Computed values

When NbTi4C3N2 [No. 12] is calculated with isotropic Eliashberg theory in r2SCAN, the T_c from the isotropic Eliashberg equations using r2SCAN with any SOC correction applied is 3.8 K.

We ran DFT (r2SCAN) on Ir3Ba4O10 [No. 64] and found that its density is 8.41 g cm⁻³, its signed distance to the hull of all other phases (positive above) is -7 meV per atom, its crystal binding energy relative to isolated atoms is 5.38 eV per atom and its total DOS at the Fermi energy is 0.07 per eV per atom.

When W2Ta2HfN3 [No. 139] is calculated with a learned potential, on a structure that the potential relaxed and DFT didn't, the mean atomic volume of the structure optimised with a machine-learned potential and not with DFT is 12.23 Å^3/atom, the formation energy from a machine-learning potential on its own relaxed structure without DFT relaxation is -1.024 eV per atom and the energy relative to competing phases from a machine-learning potential, on a geometry optimized with the potential but not with DFT is 92 meV per atom.

When MoScC2 [No. 166] is calculated with DFT (PBEsol), the density is 6.32 g cm⁻³, the signed distance to the hull of all other phases (positive above) is 19 meV per atom and the total DOS at the Fermi energy is 0.43 per eV per atom.

When TaON [I41md] is calculated with DFT (r2SCAN), the shear modulus μ is 73 GPa and the E-modulus is 198 GPa.

When Pd2NaSe3 [No. 164] is calculated with hybrid DFT (HSE06), the calculated E_g is 0.88 eV.

We ran r2SCAN, with independent particles on ordered MnGe0.25Si0.75 [No. 146] and found that its imaginary part of the film's refractive index at 193 nm is 2.77, its n (film, λ = 193 nm) is 2.75 and its thickness for OD 3 at 193 nm is 36 nm.

We ran r2SCAN+U on Fe4B6O13 [Cm] and found that its calculated E_g is 2.56 eV.

We ran DFT (r2SCAN) on Sn7In2AuIr8Ta9 [No. 119] and found that its density is 13.65 g cm⁻³, its signed distance to the hull of all other phases (positive above) is 52 meV per atom and its crystal binding energy relative to isolated atoms is 6.44 eV per atom.

When AlAgTlOF5 [No. 74] is calculated with r2SCAN+rVV10, the conduction-band density of states effective mass is 0.77 m_0, the hole DOS mass is 4.81 m_0, the minimum CB to CB+1 separation ΔE_min around the CBM is 2.78 eV, the lightest principal electron mass is 0.49 m_0, the largest principal value of the conduction-band effective mass tensor is 1.10 m_0 and the energy separation between the CBM and the opposite-spin conduction band edge is 0.00 eV.

We ran r2SCAN+rVV10 on Al3Y3La3LiSe14(100) [No. 1] and found that its γ_surf is 0.64 J/m².

We ran Meep, on r2SCAN with the gap of HSE06 on Tl4Na16GeTe12 [No. 197] and found that its polarization extinction ratio (PER) of the wire grid at 248 nm is 40.5 dB and its wire-grid transmission for the passed polarisation at 248 nm is 43 %.

When AlScCO [No. 166] is calculated with hybrid DFT (HSE06), the net spin moment is 0.00 Bohr magnetons per atom.

We ran DFT (r2SCAN) on ZnGeTeO6 [No. 102] (temperature: 300) and found that its κ_L,c(300 K) from DFT (r2SCAN) + phonon BTE is 16.48 W/m·K.

When Cs2KGaOS2 [P21/c] is calculated with DFT (r2SCAN), the net spin moment is 0.00 Bohr magnetons per atom.

We ran HSE06+D3 on SnBeSb2 [No. 122] and found that its net spin moment is 0.00 Bohr magnetons per atom.